DFT results

Zr5GeSb2 (I4/mcm)
functional: r2SCAN
Re εr at 633 nm wavelength: 0.12
dielectric loss factor ε″ at 633 nm wavelength: 17

ScAu (P2₁/m)
functional: r2SCAN
Re εr at 633 nm wavelength: -7.9
dielectric loss factor ε″ at 633 nm wavelength: 14

Y₂Ga₅ (C2/m)
functional: r2SCAN
Re εr at 633 nm wavelength: 5.9
dielectric loss factor ε″ at 633 nm wavelength: 22

ZrNb₂Mo (Immm)
functional: r2SCAN
Re εr at 633 nm wavelength: -4.1
dielectric loss factor ε″ at 633 nm wavelength: 26